Formula & Symmetry & Case & Functional & Remark & Result \\
\hline
In-Ga-Zn oxide (amorphous, 3:2:1 metal atomic ratio) & - & O atom (bonded to 3 In and 1 Zn; to 2 In and 1 Zn without the defect; 3.59 Å from the defect) at an O vacancy (charge +2; the missing O was bonded to 4 In; nearest metals In at 2.4 Å, In at 2.6 Å, In at 2.6 Å, In at 2.7 Å and Ga at 3.8 Å) & r²SCAN & not checked against measurements; a learned potential made the glass; without the cell's charged background, about 0.2 eV higher per unit of positive charge; with the core hole its sign may differ & initial-state O 1s binding-energy shift (relative to its element's mean in the defect-free film) 0.11 eV; initial-state O 1s binding-energy shift (relative to the same atom without the defect) 0.07 eV \\
initially bare Pt(111), after adsorbing 3.7 O per nm² & - & removal of one surface atom as PtO2(g), 0.80 nm² cell & RPBE//r2SCAN+rVV10 & not checked against measurements; an upper bound & removal energy (at the easiest site found, with any ligands taken from the surface) 3.10 eV \\
Si-Si bond-breaking attack of HF$_{2}$⁻(aq) on the SiH$_{2}$(OH)-SiF$_{3}$ cluster model of silicon & - & microsolvated by 3 extra waters, 1 mol/L etchant, associative route & ωB97M-V/SMD//B3LYP-D4 & this method missed its lab check & electronic energy of the third intermediate relative to the separated reactants (with the bond broken and a new group on the center) -81.8 kJ/mol; electronic energy of the fourth transition state relative to the separated reactants (H transfer) -79.7 kJ/mol; electronic energy of the product complex relative to the separated reactants -190.7 kJ/mol \\
near-interfacial V_O in an amorphous HfO$_{2}$/InGaZn$_{4}$O$_{7}$ bilayer, both layers amorphous & - & with the Fermi level at the a-InGaZn$_{4}$O$_{7}$ VBM and O$_{2}$ molecules as reference state, 1.0 Å into a-HfO$_{2}$ from interface 1, bonds to 2 hafnium and 1 zinc & HSE & one site in one model; the defect moves or rebonds away from this site; not converged with the cell's size; a lower structure may be missing; not checked against measurements & formation energy (charge +2) -2.59 eV \\
ZrCu$_{2}$P$_{2}$ & No. 164 & r²SCAN geometry & GGA-PBEsol & - & ballistic conductance per area (across the (0001) plane) 0.254 ×10¹⁵ S/m²; ballistic conductance per area (across the (10-10) plane) 0.189 ×10¹⁵ S/m²; ballistic conductance per area (across the (11-20) plane) 0.186 ×10¹⁵ S/m²; ballistic conductance per area (across the (10-11) plane) 0.202 ×10¹⁵ S/m² \\
aqueous conversion of [TiOCl3(H2O)2]⁻ (distorted octahedral, singlet) to [TiOCl3]⁻ (tetrahedral, singlet) & - & balanced with H2O(l) & LC-ωPBE-D3(BJ)/SMD//B3LYP-D4 with no outer waters & not checked against measurements & standard Gibbs energy change at 25 °C 0.0 kJ/mol \\
OH-terminated amorphous HfO$_{2}$ (6.7 OH nm⁻²) & - & tetrakis(ethylmethylamido)hafnium adsorbed on a full inhibitor layer of bis(dimethylamino)dimethylsilane (bound by SiMe2(NMe2)2 + H* → SiC4H12N* + C2H7N; 1.7 per nm²), cell footprint 1.19 nm² & transition-state theory on HSE06-D3(BJ)//r2SCAN+rVV10 & not checked against measurements; one patch of a glass that a learned potential made; with estimated vibrations & Arrhenius activation energy of molecular desorption (250 °C) 1.03 eV; log10 of the rate constant of molecular desorption in s⁻¹ (150 °C) 8.2; log10 of the rate constant of molecular desorption in s⁻¹ (250 °C) 10.5; log10 of the rate constant of molecular desorption in s⁻¹ (350 °C) 12.1 \\
α-Al2O3 & R-3c & C on Al's site next to a vacancy of O, charge +3, C1 symmetry, local vibrational mode: the highest of 3 & RPBE at r2SCAN's lattice & its lab check passed, but had no case like this & harmonic wavenumber 1462 cm-1 \\